[revPBE] MoCrC2 [#164], (10-10) slab, 9.7 Å film (remark: doubtful): density of electronic states g(E) within roughly 0.2 eV on either side of the Fermi level = 0.533 states/eV per atom
[r²SCAN] RuCuAl4 [#97], (100) slab, 8.9 Å film: density of electronic states g(E) within roughly 0.2 eV on either side of the Fermi level = 0.504 states/eV per atom
[PBE] ZrMoN2 [#187], (11-20) slab, 7.5 Å film: density of electronic states g(E) within roughly 0.2 eV on either side of the Fermi level = 0.730 states/eV per atom
[rev-vdW-DF2] FeB-type TiSi [Pnma]: density of electronic states g(E) within roughly 0.2 eV on either side of the Fermi level = 0.312 states/eV per atom
[WC] PtAu [#187]: density of electronic states g(E) within roughly 0.2 eV on either side of the Fermi level = 0.505 states/eV per atom, average Fermi velocity = 7.254 10⁵ m/s
[PBE+D3(BJ)] InSbTe3 [#12] (remark: doubtful): density of electronic states g(E) within roughly 0.2 eV on either side of the Fermi level = 0.213 states/eV per atom
[r2SCAN+D3(BJ)] ordered Zr0.25Ti0.75N [#12], (010) slab, 7.6 Å film: density of electronic states g(E) within roughly 0.2 eV on either side of the Fermi level = 0.490 states/eV per atom
[r²SCAN] BiRuO3 [R3c], (11-20) surface, 5.8 Å film: density of electronic states g(E) within roughly 0.2 eV on either side of the Fermi level = 0.663 states/eV per atom
[r²SCAN] WMoN2 [P3m1], (11-20) surface, 8.8 Å film: density of electronic states g(E) within roughly 0.2 eV on either side of the Fermi level = 0.522 states/eV per atom
[LDA] Sr2CuO4 [#139], (001) slab, 18.1 Å film (remark: doubtful): density of electronic states g(E) within roughly 0.2 eV on either side of the Fermi level = 0.365 states/eV per atom
[PBEsol] Ti2MnCo [#123], (110) slab, 8.3 Å film (remark: doubtful): density of electronic states g(E) within roughly 0.2 eV on either side of the Fermi level = 1.112 states/eV per atom
[PBEsol] β-MoB2 [R-3m], (11-20) surface, 6.0 Å film: density of electronic states g(E) within roughly 0.2 eV on either side of the Fermi level = 0.446 states/eV per atom
[PBEsol] Ti2ZrCN2 [#107], (110) slab, 8.7 Å film: density of electronic states g(E) within roughly 0.2 eV on either side of the Fermi level = 0.268 states/eV per atom
[PBE] L11 PtPd [R-3m]: density of electronic states g(E) within roughly 0.2 eV on either side of the Fermi level = 1.946 states/eV per atom, average Fermi velocity = 3.305 10⁵ m/s
[MS2] Ba4Sr, (100) film, about 11 Å thick ({210} on the underlying cubic axes): density of electronic states g(E) within roughly 0.2 eV on either side of the Fermi level = 1.345 states/eV per atom
[PBE] HfNbSe4 [#10], atomically thin sheet, 1 layer: density of electronic states g(E) within roughly 0.2 eV on either side of the Fermi level = 0.432 states/eV per atom
[PBEsol] L12 Ni3Mn [#221], (111) slab, 8.1 Å film: density of electronic states g(E) within roughly 0.2 eV on either side of the Fermi level = 1.233 states/eV per atom, spin polarisation near the Fermi level = -11.97 %, max. atomic spin moment m_s = 3.517 μB
[PBE] AgCuZn2 [P4/mmm], (110) surface, 4.3 Å film (remark: doubtful): density of electronic states g(E) within roughly 0.2 eV on either side of the Fermi level = 0.369 states/eV per atom
[LDA] CuSnO2 [#99], atomically thin sheet, 3 layers (remark: doubtful): density of electronic states g(E) within roughly 0.2 eV on either side of the Fermi level = 0.376 states/eV per atom
[r²SCAN] ThCd3 [P63/mmc], (0001) surface, 4.9 Å film (remark: doubtful): density of electronic states g(E) within roughly 0.2 eV on either side of the Fermi level = 1.184 states/eV per atom
[r²SCAN] rocksalt titanium nitride [#225], (001) slab, 14.7 Å film: density of electronic states g(E) within roughly 0.2 eV on either side of the Fermi level = 0.450 states/eV per atom
[PBEsol] Ba2CuO3 [#71]: density of electronic states g(E) within roughly 0.2 eV on either side of the Fermi level = 0.118 states/eV per atom
[PBE] CoAl6 [#12], (100) slab, 4.3 Å film: density of electronic states g(E) within roughly 0.2 eV on either side of the Fermi level = 0.671 states/eV per atom
[PBEsol] MnFe3 [#187], (11-20) slab, 3.7 Å film (remark: doubtful): density of electronic states g(E) within roughly 0.2 eV on either side of the Fermi level = 1.723 states/eV per atom